RPA@r²SCAN run on CaSnTe2 in P4/mmm finished: E_f = -1.06 eV per atom
DFT (PBEsol) run on cubic YbCsCl3, uniaxial [110] strain of +1.6% (remark: doubtful) finished: one-third of the trace of the high-frequency dielectric tensor = 2.905, directionally averaged long-wavelength refractive index = 1.704
DFT (r2SCAN) run on ruthenium oxide (RuO2) in No. 136, ε_biax = -1.5% in the (110) plane finished: lattice strain perpendicular to the (110) planes = 0.769 %
hybrid DFT (HSE06) run on PtLu in No. 63 finished: D(E) averaged from about 0.2 eV below to about 0.2 eV above E_F = 0.501 states/eV per atom, mean carrier speed at the Fermi energy = 6.279 10⁵ m/s
DFT (r2SCAN) run on IrLiSe2 in No. 166, ε_biax = -3% in the (11-20) plane (remark: doubtful) finished: one-third of the trace of the high-frequency dielectric tensor = 11.75, directionally averaged long-wavelength refractive index = 3.428
evGW0@r²SCAN run on B2NP in No. 31, [100]–[010] shear strain: +1.8% finished: theoretical E_g (direct) = 1.754 eV
DFT (PBEsol) run on Pt2AgSi in No. 12 finished: lowest optical phonon frequency at Γ (imaginary shown as negative) = 58.50 cm⁻¹
hybrid DFT (HSE06) run on Pb3SnIn4 in No. 21 finished: theoretical E_gap = 0.00 eV
DFT (r2SCAN) run on PtCo3Sc2 in No. 166 finished: D(E) averaged from about 0.2 eV below to about 0.2 eV above E_F = 0.482 states/eV per atom, electron spin polarization in an energy window around E_F = -26.26 %, highest spin moment of any atom = 1.643 μ_B
optB88-vdW run on SnInLi6 in No. 187, in the Mg6InSn lattice finished: D(E) averaged from about 0.2 eV below to about 0.2 eV above E_F = 0.459 states/eV per atom
DFT (PBEsol) run on aluminum orthophosphate (AlPO4) in No. 216, in the AlVO4 lattice finished: lowest optical phonon frequency at Γ (imaginary shown as negative) = 182.5 cm⁻¹
hybrid DFT (HSE06) run on Ge2S3Te in No. 31 finished: theoretical E_gap = 0.00 eV
rVV10 run on Ti3ZrSe8 in No. 166 finished: E_f = -1.11 eV per atom
PET-MAD-S 1.6 (machine-learned potential) run on TlY2CsSe4 in No. 187, uniaxial [0001] strain of -1% finished: strain energy E_s = 0.569 meV per atom, uniaxial normal stress (compression negative) = -0.587 GPa
DFT (r2SCAN) run on Cd4S3Te in No. 65 finished: E_f = -0.60 eV per atom
SevenNet-l3i5 (machine-learned potential) run on Mn3Ir3CrV in No. 187, uniaxial [11-20] strain of +2% (remark: without LO-TO splitting) finished: highest-frequency Γ mode without LO–TO splitting = 322 cm⁻¹
r²SCAN+D3(BJ)-ATM run on MgAl2Se4 in P-42m finished: static k value = 7.5
DFT (PBEsol) run on In4GaAl3P8 in I-4m2 finished: lowest optical phonon frequency at Γ (imaginary shown as negative) = 53.26 cm⁻¹
HSE06+D3(BJ) run on SnSr2I6 in No. 12, +3% equibiaxial strain in (001), other strain components zero finished: lowest optical phonon frequency at Γ (imaginary shown as negative) = 17.23 cm⁻¹
DFT (r2SCAN) run on Tl3RbSi2Se6 in No. 1 (remark: doubtful) finished: electron band mass = 0.70 m₀
DFT (r2SCAN) run on Mg2Ag2Sr3P4 in No. 164, ε_biax = -2% in the (10-10) plane finished: lowest optical phonon frequency at Γ (imaginary shown as negative) = 58.96 cm⁻¹
SevenNet-l3i5 (machine-learned potential) run on RuTa2 in No. 123 finished: atomic volume = 16.8 Å³ per atom
DFT (r2SCAN) run on GaLa3Mg2 in No. 65 finished: electron-phonon interaction constant lambda = 0.785, 300 K electron mean free path = 1.656 nm
hybrid DFT (HSE06) run on Al2ZnCu4Sc in No. 123 finished: atomic volume = 14.2 Å³ per atom
SevenNet-l3i5 (machine-learned potential) run on Ca2MnAg3Ge4 in C222 finished: transverse acoustic velocity v_T in polycrystalline form = 1.861 km/s, Debye characteristic temperature from elastic data = 228.5 K
SevenNet-l3i5 (machine-learned potential) run on PdPtCuHf in No. 47 (remark: without LO-TO splitting) finished: highest-frequency Γ mode without LO–TO splitting = 196 cm⁻¹
PET-OMat-S (machine-learned potential) run on Ru2LaSb2 in No. 139 finished: bulk modulus B = 100 GPa
vdW-DF-cx run on PdMnO4 in No. 2 finished: magnetic moment = 0.00 μB per atom
DFT (r2SCAN) run on CuW in No. 194 finished: atomic volume = 15.0 Å³ per atom
PET-OMAD-S (machine-learned potential) run on Ba2IrCu in R3m, +1.5% biaxial strain in the (0001) plane, other dimensions held finished: lowest optical phonon frequency at Γ (imaginary shown as negative) = 52.64 cm⁻¹
DFT (r2SCAN) run on xenotime-type lutetium orthophosphate, uniaxial [001] strain of +1.5% finished: mean transverse normal strain = -0.477 %
hybrid DFT (HSE06) run on Cu2CaSi in No. 166 finished: atomic volume = 18.3 Å³ per atom